DFT results

With r2SCAN+U, we obtain for MoO6Te (space group P21) a volume per atom of 12.1 Å3/atom.

Calculations on GaLiMgTe3 (space group I-42d) with r2SCAN+rVV10 yield a volume per atom of 30.8 Å3/atom.

Calculations on BiNaSTe (space group P21/m) with r2SCAN+rVV10 yield a volume per atom of 27.5 Å3/atom.

With DFT-HSE06, we obtain for AgCuSiTe4Zn (space group I-4) a volume per atom of 28.5 Å3/atom.

With r2SCAN+rVV10, we obtain for AlGe2O8V (space group Cmmm) a volume per atom of 9.2 Å3/atom.

Calculations on Al8Zr23 (space group P4/mmm) (treated as non-magnetic) with DFT-r2SCAN yield a volume per atom of 21.3 Å3/atom.

Calculations on ordered CaSn1.5Ge0.5P2 (space group C2/m) with DFT-r2SCAN yield a volume per atom of 23.8 Å3/atom.

Calculations on B24KN6Sb6Sc21 (space group P-62m) with DFT-PBEsol yield a volume per atom of 13.4 Å3/atom.